* adsorbate-free rutile-type GeO2(110), ordered monolayer of the amine C8H19N (R-NH2 → RNH2*, R = octyl), packing density 4.2 molecules/nm², 3 per supercell: rev-vdW-DF2 (remark: this kind of calculation missed its lab check; sensitive to the slab's thickness; such tilts were far too large; not every molecule is bonded to the surface) avg. tail tilt vs. surface normal 36.3 degrees